First-principles data

crystal, space group, system, method, remark, phonon mean free path (MFP) at which cumulative κ reaches 50% of the total [nm]
indium gallium zinc oxide, #160, "Ti-on-Zn substitution, single-mode RTA at T = 300 K, ordered approximant, net defect charge +2 e, 1×10²⁶ defects/m³, e-ph scattering omitted", r2SCAN + T-matrix and Boltzmann transport, "this method missed its lab check on dopants that give free carriers; the defect's scattering is probably a little low; the real, disordered material conducts heat much less well", 200